Computed values

Formula, Symmetry, Method, Remark, Result
monoclinic NiRh₅Ga₆, C2/m, DFT (r2SCAN), -, minimum rhodium–gallium bond distance d_min 2.54 Å; minimum nickel–gallium bond distance d_min 2.56 Å
monoclinic Na₂Ho₂B₂TeO₁₀, P2₁/c, hybrid DFT (HSE06), 4f levels left out, computed E_gap 5.03 eV
Nb3VS8, R-3m, r²SCAN+rVV10, -, abs(CQ) for V 2.93 MHz; highest nuclear quadrupole resonance frequency of vanadium 0.610 MHz
tetragonal Rh₅Ir₃, P4/mmm, DFT (r2SCAN), -, minimum rhodium–iridium bond distance d_min 2.68 Å; Rh–Rh nearest-neighbor distance 2.70 Å
monoclinic BaPdAuBi₂, P2₁/m, r²SCAN+rVV10, -, D(EF) with spin-orbit interaction 0.47 per eV per atom
tetragonal Ni₁₂GaSi₃, P4/mmm, DFT (r2SCAN), -, mean net atomic charge of Ni from Bader analysis -0.15 e; mean net atomic charge of Ga from Bader analysis 0.46 e; mean net atomic charge of Si from Bader analysis 0.46 e
Na2BiPuS4, P2/m, DFT (r2SCAN), -, electron band mass 25.00 mₑ
monoclinic SrMn₂F₆, C2/m, r²SCAN+U, -, stiffness coefficient c44 26.4 GPa; stiffness coefficient c55 30.6 GPa; stiffness coefficient c66 6.2 GPa; stiffness coefficient c15 2.3 GPa; stiffness coefficient c25 5.3 GPa; stiffness coefficient c35 -10.1 GPa
cubic CsNa₄Ag₃F₁₂, Im-3, hybrid DFT (HSE06), -, computed E_gap 0.00 eV
BaCa2Zn6, P6/mmm, DFT (r2SCAN), -, "unscreened plasma frequency 4.87 eV; √⟨v_F²⟩ 5.95 ×10⁵ m/s; ρλ 13.6 ×10⁻¹⁶ Ω m²; ωp,min 4.69 eV; ωp,max 5.21 eV; best-axis ρλ 11.3 ×10⁻¹⁶ Ω m²"
monoclinic FeSeBr₇, Pc, r²SCAN+U+rVV10, -, mean Fe Bader volume 12.3 Å^3; mean Se Bader volume 18.0 Å^3; mean Br Bader volume 37.2 Å^3
triclinic CaFe₄(PO₄)₄, P-1, hybrid DFT (HSE06), -, largest sphere-integrated Fe moment magnitude 3.93 Bohr magnetons; largest sphere-integrated O moment magnitude 0.12 Bohr magnetons